Computed values

1. C12H24Cl2CuN4O18Sr2 (P-1): r2SCAN+rVV10 elastic stiffness constant C$_{24}$ 1.0 GPa, elastic stiffness constant C$_{25}$ 0.0 GPa, elastic stiffness constant C$_{26}$ -1.3 GPa, elastic stiffness constant C$_{34}$ -1.5 GPa, elastic stiffness constant C$_{35}$ 0.2 GPa, elastic stiffness constant C$_{36}$ 7.9 GPa
2. MgCd$_{3}$Se$_{4}$ (P-43m, no. 215): r2SCAN+rVV10 elastic stiffness constant C$_{11}$ 64.0 GPa, elastic stiffness constant C$_{12}$ 47.5 GPa, elastic stiffness constant C$_{44}$ 22.3 GPa
3. MgAs2O6 (P-31m): r²SCAN elastic stiffness constant C$_{11}$ 383 GPa, elastic stiffness constant C$_{12}$ 144 GPa, elastic stiffness constant C$_{13}$ 55.4 GPa, elastic stiffness constant C$_{33}$ 198 GPa, elastic stiffness constant C$_{44}$ 63.0 GPa, elastic stiffness constant C$_{15}$ 1.6 GPa
4. ZnCoSnF$_{6}$ (P312, no. 149): r2SCAN+U elastic stiffness constant C$_{11}$ 119 GPa, elastic stiffness constant C$_{12}$ 73.3 GPa, elastic stiffness constant C$_{13}$ 64.1 GPa, elastic stiffness constant C$_{33}$ 78.1 GPa, elastic stiffness constant C$_{44}$ 31.2 GPa, elastic stiffness constant C$_{15}$ 9.9 GPa
5. Fe$_{2}$CrTi$_{3}$(PO$_{4}$)$_{6}$ (P1, no. 1): r2SCAN+U elastic stiffness constant C$_{24}$ -9.7 GPa, elastic stiffness constant C$_{25}$ -7.0 GPa, elastic stiffness constant C$_{26}$ -22.1 GPa, elastic stiffness constant C$_{34}$ -10.0 GPa, elastic stiffness constant C$_{35}$ -16.3 GPa, elastic stiffness constant C$_{36}$ -4.7 GPa
6. ZrTi$_{3}$Sb$_{2}$P$_{2}$ (P3m1, no. 156): r²SCAN elastic stiffness constant C$_{11}$ 190 GPa, elastic stiffness constant C$_{12}$ 72.9 GPa, elastic stiffness constant C$_{13}$ 89.5 GPa, elastic stiffness constant C$_{33}$ 202 GPa, elastic stiffness constant C$_{44}$ 114 GPa, elastic stiffness constant C$_{14}$ -3.3 GPa
7. Ag$_{3}$PtF$_{7}$ (Cm, no. 8): r²SCAN elastic stiffness constant C$_{46}$ -3.7 GPa
8. BaPdV2O8 (P-3): r²SCAN elastic stiffness constant C$_{11}$ 78.9 GPa, elastic stiffness constant C$_{12}$ 12.7 GPa, elastic stiffness constant C$_{13}$ 33.5 GPa, elastic stiffness constant C$_{33}$ 83.1 GPa, elastic stiffness constant C$_{44}$ 44.7 GPa, elastic stiffness constant C$_{14}$ 6.8 GPa